First-principles data

Q: What does r²SCAN give for Zr6ON5 in C2/m?
A: The spread of the superconducting gap over the Fermi surface in r2SCAN is 39 %, the coherence length without defects in r2SCAN is 23 nm, the London penetration depth without defects in r2SCAN is 45 nm, the product of λ and the phonons' mean square energy in r2SCAN is 1269 meV², the logarithmic mean energy of the phonons that couple in r2SCAN is 26.8 meV and the depairing current density without defects is 219 MA/cm².

Task: estimate the r²SCAN result for rock-salt VC in Fm-3m.
Answer: spread of the superconducting gap over the Fermi surface in r2SCAN 60 %, coherence length without defects in r2SCAN 18 nm, London penetration depth without defects in r2SCAN 44 nm, product of λ and the phonons' mean square energy in r2SCAN 1402 meV² and logarithmic mean energy of the phonons that couple in r2SCAN 28.1 meV

Q: What does r²SCAN give for LaRhAuGe2 in P4/nmm, No. 129?
A: The spread of the superconducting gap over the Fermi surface in r2SCAN is 24 %, the coherence length without defects in r2SCAN is 240 nm, the London penetration depth without defects in r2SCAN is 53 nm, the product of λ and the phonons' mean square energy in r2SCAN is 119 meV² and the logarithmic mean energy of the phonons that couple in r2SCAN is 10.7 meV.

Q: What does r²SCAN give for TbNi2Ir3 in P6/mmm, No. 191?
A: The spread of the superconducting gap over the Fermi surface in r2SCAN is 91 %, the coherence length without defects in r2SCAN is 257 nm, the London penetration depth without defects in r2SCAN is 49 nm, the product of λ and the phonons' mean square energy in r2SCAN is 136 meV² and the logarithmic mean energy of the phonons that couple in r2SCAN is 12.2 meV.

Q: What does r²SCAN give for Pr3Sn5 in Cmcm, No. 63?
A: The spread of the superconducting gap over the Fermi surface in r2SCAN is 26 %, the coherence length without defects in r2SCAN is 34 nm, the London penetration depth without defects in r2SCAN is 115 nm, the product of λ and the phonons' mean square energy is 91 meV² and the logarithmic mean energy of the phonons that couple in r2SCAN is 6.3 meV.

Task: estimate the r²SCAN result for Ti5TaN6 in C2/m, No. 12.
Answer: spread of the superconducting gap over the Fermi surface in r2SCAN 33 %, coherence length without defects in r2SCAN 26 nm, London penetration depth without defects 35 nm, product of λ and the phonons' mean square energy in r2SCAN 1290 meV² and logarithmic mean energy of the phonons that couple in r2SCAN 27.5 meV

Task: estimate the r²SCAN result for Zr4BN3 in Pm-3m, No. 221.
Answer: spread of the superconducting gap over the Fermi surface in r2SCAN 59 %, coherence length without defects in r2SCAN 120 nm, London penetration depth without defects in r2SCAN 46 nm, product of λ and the phonons' mean square energy in r2SCAN 1058 meV², logarithmic mean energy of the phonons that couple in r2SCAN 31.6 meV and depairing current density without defects 39 MA/cm²

Task: estimate the r²SCAN result for La3Os in Pnma.
Answer: spread of the superconducting gap over the Fermi surface in r2SCAN 30 %, coherence length without defects in r2SCAN 13 nm, London penetration depth without defects in r2SCAN 192 nm, product of λ and the phonons' mean square energy in r2SCAN 73 meV² and logarithmic mean energy of the phonons that couple in r2SCAN 5.0 meV

Task: estimate the r²SCAN result for SmZn2 in Imma, No. 74.
Answer: spread of the superconducting gap over the Fermi surface in r2SCAN 32 %, coherence length without defects in r2SCAN 104 nm, London penetration depth without defects in r2SCAN 66 nm, product of λ and the phonons' mean square energy in r2SCAN 108 meV² and logarithmic mean energy of the phonons that couple in r2SCAN 10.4 meV

Task: estimate the r²SCAN result for Zr2TaC3 in I4/mmm, No. 139.
Answer: spread of the superconducting gap over the Fermi surface in r2SCAN 201 %, coherence length without defects in r2SCAN 316 nm, London penetration depth without defects in r2SCAN 45 nm, product of λ and the phonons' mean square energy in r2SCAN 1041 meV² and logarithmic mean energy of the phonons that couple in r2SCAN 28.2 meV

Task: estimate the r²SCAN result for CaCuGa4 in Cmcm, No. 63.
Answer: spread of the superconducting gap over the Fermi surface in r2SCAN 42 %, coherence length without defects in r2SCAN 487 nm, London penetration depth without defects 44 nm, product of λ and the phonons' mean square energy in r2SCAN 114 meV² and logarithmic mean energy of the phonons that couple in r2SCAN 11.6 meV

Task: estimate the r²SCAN result for RbAg2In9 in I4_1/amd, No. 141.
Answer: spread of the superconducting gap over the Fermi surface in r2SCAN 13 %, coherence length without defects in r2SCAN 81 nm, London penetration depth without defects in r2SCAN 66 nm, product of λ and the phonons' mean square energy in r2SCAN 57 meV², logarithmic mean energy of the phonons that couple in r2SCAN 3.9 meV and depairing current density without defects 28.4 MA/cm²